MACE-MPA-0 (machine-learned potential) predicts that Sr2BiNbO6 (space group C2/m) has a polycrystalline shear modulus in the Voigt-Reuss-Hill approximation of 43.87 GPa, a Young's modulus E in the Hill approximation of 117.6 GPa, a νH of 0.340, a polycrystalline longitudinal sound velocity of 5.408 km s⁻¹, a speed of sound (shear waves, polycrystal) of 2.661 km s⁻¹ and a Debye temperature (elastic) of 357.9 K.
PET-OMAD-S (machine-learned potential) predicts that Al5PAs3Sb (space group Imm2) (on the lattice of Ga5PAs3Sb) has a polycrystalline shear modulus in the Voigt-Reuss-Hill approximation of 34.34 GPa, a Young's modulus E in the Hill approximation of 88.55 GPa, a νH of 0.289, a polycrystalline longitudinal sound velocity of 5.622 km s⁻¹, a speed of sound (shear waves, polycrystal) of 3.062 km s⁻¹ and a Debye temperature (elastic) of 356.4 K.
SevenNet-l3i5 (machine-learned potential) gives MgB2Te4 (space group I4/m) a polycrystalline shear modulus in the Voigt-Reuss-Hill approximation of 12.99 GPa, a Young's modulus E in the Hill approximation of 33.40 GPa, a C11 of 35.75 GPa, a C12 of 13.68 GPa, a C13 of 15.30 GPa and a C33 of 93.09 GPa.
PBEsol predicts that Li4IrO4 (space group I4/m) (remark: not the ground state) has a polycrystalline shear modulus in the Voigt-Reuss-Hill approximation of 23.19 GPa, a Young's modulus E in the Hill approximation of 61.18 GPa, a C11 of 68.11 GPa, a C12 of 37.16 GPa, a C13 of 63.20 GPa and a C33 of 107.5 GPa.
r2SCAN gives LaIrH6 (space group R-3m) (on the lattice of LaCrH6) a polycrystalline shear modulus in the Voigt-Reuss-Hill approximation of 42.18 GPa, a Young's modulus E in the Hill approximation of 105.2 GPa, a C11 of 144.8 GPa, a C12 of 38.42 GPa, a C13 of 37.06 GPa and a C33 of 113.4 GPa.
EAM (force field) predicts that Fe2PtPd4Ni5 (space group Pm) has a polycrystalline shear modulus in the Voigt-Reuss-Hill approximation of 48.23 GPa, a Young's modulus E in the Hill approximation of 131.5 GPa, a νH of 0.364, a polycrystalline longitudinal sound velocity of 4.490 km s⁻¹, a speed of sound (shear waves, polycrystal) of 2.079 km s⁻¹ and a Debye temperature (elastic) of 298.6 K.
PET-OMat-S (machine-learned potential) predicts that SrMg2Ni (space group Cmcm) has a polycrystalline shear modulus in the Voigt-Reuss-Hill approximation of 18.55 GPa, a Young's modulus E in the Hill approximation of 47.13 GPa, a νH of 0.270, a polycrystalline longitudinal sound velocity of 4.187 km s⁻¹, a speed of sound (shear waves, polycrystal) of 2.349 km s⁻¹ and a Debye temperature (elastic) of 269.6 K.
PET-OMAD-S+D3(BJ) (machine-learned potential) predicts that Au2SnS2Se (space group Cmc21) has a polycrystalline shear modulus in the Voigt-Reuss-Hill approximation of 7.53 GPa, a Young's modulus E in the Hill approximation of 20.91 GPa, a νH of 0.389, a polycrystalline longitudinal sound velocity of 2.280 km s⁻¹, a speed of sound (shear waves, polycrystal) of 0.973 km s⁻¹ and a Debye temperature (elastic) of 115.4 K.
PET-OMat-S (machine-learned potential) gives FeNO4 (space group C2) a polycrystalline shear modulus in the Voigt-Reuss-Hill approximation of 18.73 GPa, a Young's modulus E in the Hill approximation of 48.55 GPa, a Γ-point frequency of the computational cell's topmost phonon branch of 944.9 cm^-1, a νH of 0.296, a polycrystalline longitudinal sound velocity of 4.685 km s⁻¹ and a speed of sound (shear waves, polycrystal) of 2.521 km s⁻¹.
SevenNet-0 (machine-learned potential) gives Cd2Gd (space group Fd-3m) a polycrystalline shear modulus in the Voigt-Reuss-Hill approximation of 14.06 GPa, a Young's modulus E in the Hill approximation of 38.09 GPa, a C11 of 61.57 GPa, a C12 of 34.71 GPa, a C44 of 14.49 GPa and a νH of 0.355.
SevenNet-l3i5 (machine-learned potential) predicts that Mg4Ta2O9 (space group P3) has a polycrystalline shear modulus in the Voigt-Reuss-Hill approximation of 40.28 GPa, a Young's modulus E in the Hill approximation of 103.0 GPa, an E_rel (reference: P-3c1 ordering, 50% unlike pairs) of 262.6 meV per atom, a νH of 0.279, a polycrystalline longitudinal sound velocity of 4.742 km s⁻¹ and a speed of sound (shear waves, polycrystal) of 2.625 km s⁻¹.
PET-MAD-S 1.6 (machine-learned potential) predicts that Fr4CaP2 (space group R-3m) has a polycrystalline shear modulus in the Voigt-Reuss-Hill approximation of 4.81 GPa, a Young's modulus E in the Hill approximation of 12.97 GPa, a C11 of 24.95 GPa, a C12 of 11.05 GPa, a C13 of 6.44 GPa and a C33 of 31.02 GPa.
MACE-MPA-0 (machine-learned potential) gives Mg2TiPb (space group P4/mmm) a polycrystalline shear modulus in the Voigt-Reuss-Hill approximation of 30.50 GPa, a Young's modulus E in the Hill approximation of 77.05 GPa, a C11 of 87.44 GPa, a C12 of 48.54 GPa, a C13 of 37.10 GPa and a C33 of 72.72 GPa.
PBEsol gives Mn5Ga2Al (space group I4/mmm) (remark: not the ground state) a polycrystalline shear modulus in the Voigt-Reuss-Hill approximation of 73.55 GPa, a Young's modulus E in the Hill approximation of 192.9 GPa, a C11 of 236.0 GPa, a C12 of 122.4 GPa, a C13 of 154.2 GPa and a C33 of 198.6 GPa.
PET-OMat-S (machine-learned potential) predicts that VFeCoAu (space group Pmmm) has a polycrystalline shear modulus in the Voigt-Reuss-Hill approximation of 100.5 GPa, a Young's modulus E in the Hill approximation of 243.5 GPa, a νH of 0.212, a polycrystalline longitudinal sound velocity of 4.896 km s⁻¹, a speed of sound (shear waves, polycrystal) of 2.959 km s⁻¹ and a Debye temperature (elastic) of 412.9 K.
PET-OMat-S (machine-learned potential) gives Cr5Ga2C3 (space group R-3m) a polycrystalline shear modulus in the Voigt-Reuss-Hill approximation of 111.1 GPa, a Young's modulus E in the Hill approximation of 274.1 GPa, a C11 of 305.0 GPa, a C12 of 84.40 GPa, a C13 of 114.2 GPa and a C33 of 308.1 GPa.
r2SCAN gives RbCdCl3 (space group Pm-3m) (same cell size and shape as RbMnCl3) a polycrystalline shear modulus in the Voigt-Reuss-Hill approximation of 21.41 GPa, a Young's modulus E in the Hill approximation of 57.42 GPa, a C11 of 110.7 GPa, a C12 of 34.82 GPa, a C44 of 14.32 GPa and a νH of 0.341.
PBEsol predicts that PtCuPO2 (space group Cmc21) has a polycrystalline shear modulus in the Voigt-Reuss-Hill approximation of 41.92 GPa, a Young's modulus E in the Hill approximation of 113.2 GPa, a νH of 0.350, a polycrystalline longitudinal sound velocity of 4.736 km s⁻¹, a speed of sound (shear waves, polycrystal) of 2.276 km s⁻¹ and a Debye temperature (elastic) of 322.4 K.
EAM (force field) gives Fe2AuNi4 (space group Imm2) a polycrystalline shear modulus in the Voigt-Reuss-Hill approximation of 48.16 GPa, a Young's modulus E in the Hill approximation of 129.5 GPa, a νH of 0.345, a polycrystalline longitudinal sound velocity of 4.351 km s⁻¹, a speed of sound (shear waves, polycrystal) of 2.119 km s⁻¹ and a Debye temperature (elastic) of 309.4 K.
MEAM (force field) predicts that Pt5Cu (space group P-62m) has a polycrystalline shear modulus in the Voigt-Reuss-Hill approximation of 64.05 GPa, a Young's modulus E in the Hill approximation of 177.2 GPa, a ΔE relative to Cmmm of 21.19 meV per atom, a νH of 0.383, a polycrystalline longitudinal sound velocity of 4.148 km s⁻¹ and a speed of sound (shear waves, polycrystal) of 1.807 km s⁻¹.
PET-OMat-S (machine-learned potential) predicts that Pt7Pd2 (space group P-62m) has a polycrystalline shear modulus in the Voigt-Reuss-Hill approximation of 22.93 GPa, a Young's modulus E in the Hill approximation of 66.47 GPa, a C11 of 270.3 GPa, a C12 of 224.4 GPa, a C13 of 151.4 GPa and a C33 of 371.6 GPa.
EAM (force field) gives CoPd2Cu4 (space group R3m) a polycrystalline shear modulus in the Voigt-Reuss-Hill approximation of 38.93 GPa, a Young's modulus E in the Hill approximation of 107.2 GPa, a C11 of 211.0 GPa, a C12 of 115.5 GPa, a C13 of 101.1 GPa and a C33 of 245.1 GPa.
MACE-MPA-0 (machine-learned potential) predicts that SnMg4O5 (space group I4/mmm) has a polycrystalline shear modulus in the Voigt-Reuss-Hill approximation of 31.05 GPa, a Young's modulus E in the Hill approximation of 84.42 GPa, a C11 of 223.7 GPa, a C12 of 66.21 GPa, a C13 of 85.30 GPa and a C33 of 88.18 GPa.
SevenNet-l3i5 (machine-learned potential) predicts that ZrMnPt2 (space group Pmmm) (remark: not the ground state) has a polycrystalline shear modulus in the Voigt-Reuss-Hill approximation of 47.81 GPa, a Young's modulus E in the Hill approximation of 131.9 GPa, a Γ-point frequency of the computational cell's topmost phonon branch of 205.8 cm^-1, a νH of 0.379, a polycrystalline longitudinal sound velocity of 4.261 km s⁻¹ and a speed of sound (shear waves, polycrystal) of 1.878 km s⁻¹.
rev-vdW-DF2 predicts that Sr2TeCl2 (space group P-3m1) (same cell size and shape as Ca2TeCl2) has a polycrystalline shear modulus in the Voigt-Reuss-Hill approximation of 19.93 GPa, a Young's modulus E in the Hill approximation of 54.04 GPa, a C11 of 81.32 GPa, a C12 of 55.51 GPa and a C13 of 52.80 GPa.
PBEsol predicts that KLaSn2O6 (space group P4/mmm) has a polycrystalline shear modulus in the Voigt-Reuss-Hill approximation of 87.70 GPa, a Young's modulus E in the Hill approximation of 221.8 GPa, a C11 of 293.7 GPa, a C12 of 77.27 GPa and a C13 of 92.60 GPa.
EAM (force field) gives Ta3W2Mo (space group Cmmm) a polycrystalline shear modulus in the Voigt-Reuss-Hill approximation of 97.87 GPa, a Young's modulus E in the Hill approximation of 257.6 GPa, a νH of 0.316, a polycrystalline longitudinal sound velocity of 4.678 km s⁻¹, a speed of sound (shear waves, polycrystal) of 2.426 km s⁻¹ and a Debye temperature (elastic) of 316.0 K.
PET-MAD-S 1.6 (machine-learned potential) gives VTa5C6 (space group C2/m) a polycrystalline shear modulus in the Voigt-Reuss-Hill approximation of 147.0 GPa, a Young's modulus E in the Hill approximation of 370.5 GPa, a νH of 0.260, a polycrystalline longitudinal sound velocity of 5.859 km s⁻¹, a speed of sound (shear waves, polycrystal) of 3.335 km s⁻¹ and a Debye temperature (elastic) of 499.9 K.
MACE-MPA-0 (machine-learned potential) gives GaAl4As5 (space group I-4m2) a polycrystalline shear modulus in the Voigt-Reuss-Hill approximation of 34.80 GPa, a Young's modulus E in the Hill approximation of 91.28 GPa, a νH of 0.312, an empirical Vickers hardness estimate of 5.254 GPa, a polycrystalline longitudinal sound velocity of 5.701 km s⁻¹ and a speed of sound (shear waves, polycrystal) of 2.983 km s⁻¹.
PET-OMAD-S (machine-learned potential) predicts that VMo5N3 (space group P3m1) has a polycrystalline shear modulus in the Voigt-Reuss-Hill approximation of 128.9 GPa, a Young's modulus E in the Hill approximation of 339.0 GPa, a C11 of 458.6 GPa, a C12 of 203.3 GPa, a C13 of 226.3 GPa and a C33 of 525.4 GPa.
MACE-MPA-0 (machine-learned potential) gives HfSiGe2O8 (space group P-1) (P-1 site ordering, fraction of unlike pairs = 50%) a polycrystalline shear modulus in the Voigt-Reuss-Hill approximation of 126.2 GPa, a Young's modulus E in the Hill approximation of 317.2 GPa, a Γ-point frequency of the computational cell's topmost phonon branch of 843.8 cm^-1, an E_rel (reference: C2/m ordering, 67% unlike pairs) of 9.267 meV per atom, a νH of 0.256 and a polycrystalline longitudinal sound velocity of 7.591 km s⁻¹.
PET-OMat-S (machine-learned potential) predicts that Sr2AgGa (space group R3m) has a polycrystalline shear modulus in the Voigt-Reuss-Hill approximation of 8.24 GPa, a Young's modulus E in the Hill approximation of 21.75 GPa, a C11 of 45.83 GPa, a C12 of 21.55 GPa, a C13 of 11.25 GPa and a C33 of 20.59 GPa.